Calculations on Ba2PdAuP2 in P-6m2 with rev-vdW-DF2 (remark: doubtful: the average over energy may be far from the value at the Fermi level itself, and can even change the other way) yield a DOS within ~0.2 eV of E_F of 0.220 states/eV per atom.
Calculations on Ti3N2 in R3m with DFT-r2SCAN yield a DOS within ~0.2 eV of E_F of 0.628 states/eV per atom, a direction-averaged Drude plasma frequency of 2.635 eV, an in-plane Drude plasma frequency of 2.563 eV, an ω_p ∥ c of 2.774 eV, a mean ρ_0 × λ over crystal directions of 19.00 10⁻¹⁶ Ω m² and an in-plane ρλ product of 20.64 10⁻¹⁶ Ω m².
Calculations on TaTi3Si4 in Pm with HSEsol yield a DOS within ~0.2 eV of E_F of 0.363 states/eV per atom.
Calculations on HfTiZnIn in P4mm with HISS yield a DOS within ~0.2 eV of E_F of 0.694 states/eV per atom and an average electron speed at the Fermi level of 3.633 10⁵ m/s.
With DFT-r2SCAN, we obtain for V3Mo5 in Im-3m a DOS within ~0.2 eV of E_F of 0.522 states/eV per atom, a Hill shear modulus of 89.25 GPa, an E_VRH of 239.1 GPa, a C11 of 436.4 GPa, a C12 of 153.9 GPa and a C44 of 65.07 GPa.
With r2SCAN+rVV10, we obtain for TaAuAl in P63/mmc a DOS within ~0.2 eV of E_F of 0.578 states/eV per atom.
Calculations on CaFePtSi2 in I-4m2 with DFT-PBEsol yield a DOS within ~0.2 eV of E_F of 0.430 states/eV per atom, a Hill shear modulus of 84.20 GPa, an E_VRH of 209.0 GPa, a C11 of 243.3 GPa, a C12 of 93.02 GPa and a C13 of 79.31 GPa.
With PBEsol+SOC, we obtain for MgGa2 in Fd-3m a DOS within ~0.2 eV of E_F of 0.374 states/eV per atom.